Calculated properties

Q: What does r2SCAN+rVV10 give for the reaction Ru(tmm)(CO)3 → Ru(tmm)(CO)2* + CO (Ru(tmm)(CO)3 = tricarbonyl(trimethylenemethane)ruthenium) at a full inhibitor layer of (dimethylamino)trimethylsilane (bound by SiMe3(NMe2) + H* → SiC3H9* + C2H7N; 2.7 per nm²), less one molecule per cell, on amorphous WO3 with 4.1 OH per nm² (a model of tungsten's native oxide) (1.46 nm² cell) (remark: an unconfirmed saddle; one patch of a glass that a learned potential made)?
A: The transition-state Ru–O distance (reacting atoms) is 2.66 Å and the transition-state Ru–C distance (reacting atoms) is 2.77 Å.

Q: What does r2SCAN+rVV10 give for the reaction N-Si(SiCl3)Cl2* + H → N-Si(SiCl3)Cl* + HCl (ligand's removal by a hydrogen atom; following N-H* + Si2Cl6 → N-Si(SiCl3)Cl2* + HCl; the grafted Si is bonded to one NH of the surface; SiCl3 = trichlorosilyl) on β-Si3N4(0001) with 6.0 surface NH2 and 6.0 surface NH species per square nanometre (in-plane supercell area 1.50 nm²)?
A: The ZPE correction to the activation barrier, relative to the adsorbed state is 0.02 eV, the change in the transition-state energy on including ZPE, versus separated reactants is 0.06 eV, the ZPE shift of the initial-state adsorption energy (before reaction) is 0.04 eV and the zero-point energy correction to the reaction energy from the separated reactants to the separated products is 0.13 eV.

Q: What does rev-vdW-DF2 give for Cu_4/SiO2(101) (α-cristobalite, 4.9 NH2 nm⁻²) (lowest-energy isomer identified, without surface reaction) (remark: the same calculation in r2SCAN+rVV10 missed its lab check; may include a change of the surface itself; the surface is metastable, as it has a lower form; the flat form isn't level)?
A: The energy gain per atom on clustering of isolated adatoms (positive if clustering is favourable) is 1.26 eV, the binding energy of one atom to the rest of the adsorbed cluster, relative to an isolated adatom (positive if bound) is 1.79 eV, the energy per atom relative to the bulk metal is 1.56 eV, the per-atom atomization energy of the supported cluster, to free atoms and the bare surface is 2.04 eV and the energy cost of dividing into two surface-bound clusters with 2 and 2 atoms is 0.91 eV.

Task: estimate the rev-vdW-DF2 result for the reaction Cu(acac)2* → Cu(acac)* + acac* on Al-terminated θ-CuAl2(001) precovered with 5.5 CH3 per nm² (1.83 nm² cell, acac: acetylacetonate) (remark: this method missed its lab check on clean surfaces' barriers; the saddle has no imaginary mode on a rigid slab; the surface itself rearranges; the layer rearranges into a higher form than its reference, and a lower one may exist; the clean surface's value is doubtful; it binds differently on the clean surface).
Answer: change in apparent activation energy relative to the clean surface, both measured from the gas phase 1.29 eV

Q: What does B2GP-PLYP-D3(BJ)//ωB97X-D3(BJ) give for the gas-phase monomerization of [LiH]2 (remark: not checked against measurements)?
A: The ΔE_diss(0 K) is 2.00 eV.

Task: estimate the PBE0-D3(BJ) on r2SCAN+rVV10 geometries result for one HCl molecule in porous organosilicate glass (SiCOH) with a CH3:Si ratio of 2:3 (Si27C18O45H54 model) (at the minimum-energy site of one simulation cell, centre 3.08 Å from the closest atom of the guest-free glass, closest contact H···O = 1.89 Å) (remark: not checked against measurements; the glass is a bond-switching model).
Answer: incorporation energy relative to the isolated gas species (negative if bound) -0.43 eV

Q: What does optB88-vdW//rev-vdW-DF2 give for the decomposition of chemisorbed or physisorbed CH4 to surface-bound CH3 and H on Co/Si-terminated CoSi(100) (remark: not checked against measurements)?
A: The reaction energy for separately adsorbed reactants and products is 0.22 eV.

Task: estimate the r2SCAN result for interstitial nickel at the 30° Shockley partial with an arsenic core in gallium arsenide (GaAs) in F-43m (Burgers vector 1/6⟨112⟩, line along ⟨110⟩, glide plane (111), core structure: glide set, with its core atoms paired along the line, one defect per 16.0 Å of line) (remark: this method missed its lab check in Si; includes the potential of a charged line, which depends on the cell).
Answer: defect–dislocation interaction energy, attraction counted as positive, Fermi energy 0.1 eV above the valence band edge 0.58 eV and defect–dislocation interaction energy, attraction counted as positive, Fermi energy 0.65 eV above the valence band edge 1.08 eV

Q: What does RPBE//rev-vdW-DF2 give for cyclic CH(SiH2)CHCHCHCH adsorbed on Si-terminated TaSi2(10-12) (remark: the same calculation in rev-vdW-DF2 missed its lab check)?
A: The formation energy relative to SiH4(g), CH4(g) and H2(g) is 6.10 eV.

Task: estimate the HSE06+rVV10 on r2SCAN+rVV10 geometries result for one Ti atom on unsupported perfect graphene (remark: not checked against measurements; assumes that the spin changes freely).
Answer: permeation barrier across the sheet, referenced to the landing site 7.28 eV

Task: estimate the PBE0-D3(BJ)/SMD//B3LYP-D4 with 12 explicit outer waters result for [Zr(OH)4(H2O)2](aq) + C2H8O7P2(aq) = [Zr(C2H5O7P2)(OH)(H2O)4](aq) + H2O (ligand, in any protonation state: 1-hydroxyethane-1,1-diphosphonate) (remark: not checked against measurements, and ωB97M-V/SMD's mean absolute error on binding constants is 1.8 log units).
Answer: base-10 logarithm of the equilibrium constant at 25 °C 13.1

Task: estimate the r2SCAN result for undissociated screw dislocation with interstitial B at its core, in Si in Fd-3m (Burgers vector 1/2⟨110⟩, line along ⟨110⟩, core structure: glide set, reconstructed with a double period, one defect per 15.4 Å of line).
Answer: nearest-neighbor distance of B at the dislocation core, charge state -1 1.97 Å, Löwdin atomic charge of B at the dislocation core (defect charge state -1) -0.86 e, core-centre distance of the minimum-energy site, charge -1 1.1 Å and excess Voronoi volume, in the undecorated dislocation core, of the lowest-energy site for defect charge -1 3.2 %

Q: What does transition-state theory on optB88-vdW//r2SCAN+rVV10 give for MoO2Cl2 adsorbed on a full inhibitor layer of bis(dimethylamino)dimethylsilane (bound by SiMe2(NMe2)2 → SiC4H12N* + C2H6N*; 1.3 per nm²) on clean W(110) surface (in-plane cell area 1.48 nm²) (remark: not checked against measurements; with estimated vibrations)?
A: The Arrhenius activation energy of molecular desorption at 400 °C is 2.82 eV, the base-10 logarithm of the rate constant for desorption of the intact molecule in s⁻¹ at 250 °C is -9.2, the base-10 logarithm of the rate constant for desorption of the intact molecule in s⁻¹ at 400 °C is -3.1 and the base-10 logarithm of the rate constant for desorption of the intact molecule in s⁻¹ at 550 °C is 0.7.

Task: estimate the harmonic transition-state theory on r2SCAN+rVV10//rev-vdW-DF2 result for the decomposition of surface-bound CH2NH2 to surface-bound CH2 and NH2 on silicon-terminated NbSi2(10-12) (remark: the same calculation in rev-vdW-DF2 missed its lab check on barriers).
Answer: log10 of the forward rate coefficient in s⁻¹ at 200 °C 0.6, log10 of the forward rate coefficient in s⁻¹ at 300 °C 2.9, log10 of the forward rate coefficient in s⁻¹ at 400 °C 4.6 and log10 of the reverse reaction rate per site in s⁻¹ at unit coverages and 300 °C -7.7

Task: estimate the r2SCAN-D4//ωB97X-D3(BJ) result for the reaction BH2(AsH3)(g) + e⁻ → BH(AsH3)⁻(g, rearranged) + H(g) (remark: not checked against measurements; the neutral has a lower form).
Answer: thermochemical threshold E_th(0 K) 0.49 eV

Task: estimate the HSE06 on r2SCAN+rVV10 geometries result for La- and W-codoped o-HfO2 (Pca2₁), La at 12.5% and W at 6.25% of the cation sublattice (zero stress, single Hf26La4W2O64 SQS, homogeneous polarization switching via Pbcm, O ions crossing the cation planes).
Answer: calculated VBM–CBM gap (at the transition state) 3.58 eV

Task: estimate the r2SCAN result for Cl_O in a-Ga2O3 (charge -1, as a chloride ion, with two electrons trapped near it, with Cl bonded to Ga at 2.33 Å, Ga at 2.40 Å) (remark: a learned potential made the glass).
Answer: highest harmonic LVM wavenumber of the defect in a rigid host 268 cm^-1 and net atomic charge of that Cl from Bader analysis -0.67 e

Task: estimate the PBEsol on HSE06 geometries result for the La_Zr defect in monoclinic ZrO2 in P21/c (charge 0, spin 1/2, about C1 symmetry, nucleus: Zr with 7 O at 2.04 to 2.26 Å, 3.18 Å from the atom with the most spin) (remark: a lower, rearranged state exists; the isotropic part lacks core polarization).
Answer: b(⁹¹Zr) (axial hf coupling, A∥ = a + 2b) 0.10 MHz

Task: estimate the r2SCAN result for the Sb_In defect in zinc indium gallium oxide (ZnInGaO4) in R3m.
Answer: number of unpaired electrons per defect of charge +2 0.0 and number of unpaired electrons per defect of charge +1 1

Q: What does RPBE//rev-vdW-DF2 give for OH adsorbed on Ir(111) (slab cell with a surface area of 1.03 nm²)?
A: The average formation energy per adsorbate with respect to H2O and H2 gases, 1.0 adsorbates/nm² is 0.67 eV and the average formation energy per adsorbate with respect to H2O and H2 gases, 15.5 adsorbates/nm² is 0.47 eV.

Task: estimate the PBEsol on rescaled r2SCAN geometries result for a free-standing 0.67 nm thick (110) film of Mo in Im-3m (3 atomic layers, with 7.1 Cl atoms/nm² adsorbed in an ordered layer on the top face, 300 K, current along [1-1-1]) (remark: not checked against measurements; the adsorbed atoms are so close that they probably repel and overlap).
Answer: width-normalized ballistic conductance 10.0 G₀/nm, G_ballistic/A 1.17 ×10¹⁵ S/m², bulk-normalized ballistic conductance per area 0.906, (σ/τ)/(σ/τ)_bulk at equal constant τ 0.501 and fraction of the adsorbate-free film's ballistic conductance along the same lattice direction 0.711

Task: estimate the r2SCAN+rVV10 result for the reaction HfCp(OMe)3 → Hf(OMe)3* + C5H5* (HfCp(OMe)3 = (cyclopentadienyl)trimethoxohafnium) on clean Cu(111) surface (in-plane cell area 0.88 nm²) (remark: not checked against measurements).
Answer: ΔE_rxn (separated reactants → adsorbed products) -1.65 eV

Q: What does LAK on r2SCAN geometries give for an O atom (bonded to 2 In and 1 Zn; to 3 In and 1 Zn without the defect; 2.45 Å from the defect) at interstitial H (charge -1; as H on metal; nearest metals Zn at 1.7 Å, In at 1.7 Å, Zn at 2.5 Å, In at 3.1 Å and In at 3.3 Å) in a-In–Ga–Zn–O with cation ratio In:Ga:Zn = 5:1:3 (remark: such values missed their lab check; a learned potential made the glass; usually not the lowest form at this charge; the sign means little, as η is near 1)?
A: The NQCC C_Q for ¹⁷O is 3.16 MHz.

Q: What does PBE0-D3(BJ)/SMD//B3LYP-D4 give for Si-O cleavage by aqueous HF/H3PO4 in a Si(OH)3-OSi(OH)3 cluster representing SiO2 (3 additional explicit water molecules, 1 M preassociated etchant, associative pathway) (remark: this method missed its lab check)?
A: The ΔG‡ at 25 °C (maximum rise in G from the reactants or any prior minimum) is 54.4 kJ/mol and the common logarithm of the transition-state theory (TST) rate per bond per second with 1 molar pre-associated etchant at 25 °C is 3.3.

Q: What does r2SCAN+rVV10//rev-vdW-DF2 give for a layer of atomically adsorbed fluorine on the Si termination of ZrSi2(021) (axis convention c < a < b) (slab cell with a surface area of 0.92 nm²) (remark: not checked against measurements; the surface itself rearranges; lies above a mixture of thinner and denser layers in rev-vdW-DF2)?
A: The ΔE_f per adsorbate at 8.7 nm^-2 vs. F2(g), mean is -4.26 eV.

Q: What does ωB97M(2)//PBE0-D3(BJ) give for the gas-phase reaction SnHI3 → SnHI2 + I?
A: The bond dissociation enthalpy (BDE) at 298 K is 247.0 kJ/mol.

Q: What does rev-vdW-DF2 give for CCCHCC on (010)-oriented ScSi with a mixed Sc/Si terminating layer (crystal axes chosen so that c < a < b) (remark: this method missed its lab check)?
A: The E_form using CH4 gas and H2 gas as references is 7.59 eV.

Q: What does r2SCAN ΔSCF give for a Ga atom (with a share of the trapped electrons; neighbours O at 1.86, 1.87 and 1.90 Å; nearest metal Ga at 2.42 Å; 2.09 Å from the defect) at an O vacancy (charge 0; the missing O was bonded to 4 Ga; nearest metals Ga at 1.8 Å, Ga at 2.1 Å, Ga at 2.3 Å, Ga at 2.3 Å and Ga at 3.2 Å) in amorphous InGaO_x (In/Ga = 1/2) (remark: not checked against measurements; a learned potential made the glass)?
A: The Ga 2p XPS binding energy shift vs. the mean over Ga atoms in the defect-free film is -0.43 eV.

Q: What does r2SCAN-D4//ωB97X-D3(BJ) give for gaseous Mo(PMe3)2⁻ (sextet, anion of: bis(trimethylphosphine)molybdenum) (remark: the doublet is spin-contaminated, so the true gap may differ much; a ground state's spin is unsure; more diffuse functions might bind the anion more; the ion is at best metastable)?
A: The ΔE_elec (doublet − sextet) is 0.34 eV.

Q: What does r2SCAN+rVV10 give for single Nb atom on free-standing monolayer 1H-MoS2 with a V_MoS6 vacancy complex (one Mo and its six S neighbours missing) (adsorbed state, relaxed)?
A: The q_Bader(Nb) is 1.15 e, the site-projected moment of Nb (Hirshfeld scheme) is 0.12 Bohr magnetons, the total magnetic moment is 1 Bohr magnetons, the nearest-neighbour Nb–S distance is 2.47 Å and the nearest-neighbour Nb–Mo distance is 2.88 Å.

Task: estimate the r2SCAN+rVV10 result for a full inhibitor layer of aniline (bound by aniline → C6H6N* + ½ H2) on bare WC(0001), ending in W (3.4 molecules per nm² in a 0.88 nm² surface cell) (remark: another form of the layer is likelier).
Answer: maximum opening diameter after the weakest-bound molecule is lost 3.8 Å, fractional coverage based on van der Waals radii 0.97, D_max of the openings in the layer 0.6 Å and average height of each molecule's highest atom above the surface 4.4 Å

Task: estimate the r2SCAN ΔSCF result for an O atom (neighbours Ga at 1.94 Å (which has 5 O), Zn at 1.96 Å (4 O), In at 2.21 Å (6 O), In at 2.25 Å (5 O); 2.45 Å from the defect) at an O vacancy (charge 0; the missing O was bonded to 3 In and 1 Zn; nearest metals In at 1.9 Å, In at 2.2 Å, Zn at 2.3 Å, In at 2.3 Å and Zn at 3.2 Å) in a-In–Ga–Zn–O with cation ratio In:Ga:Zn = 4:2:3 (remark: not checked against measurements; a learned potential made the glass; it may ionize in a larger cell).
Answer: O 1s XPS binding energy shift vs. the mean over O atoms in the defect-free film -0.17 eV